crystal; symmetry; case; method; result; observed
galena (PbS); #225; -; GW (G0W0 from PBE); theoretical band gap 0.6 eV; band gap = 0.41 eV (direct)
Ti4S2Se3Te3; #156; -; vdW-DF-cx; volume 22 Å³/atom; -
Ba2NF; P-3m1; +1.5% biaxial strain in the (0001) plane; CHGNet 0.3.0 (machine-learned potential); volume 24 Å³/atom; -
Cs3CoBr5; I4/mcm; -; DFT-PBE; largest spin moment on one atom 2.373 μB; -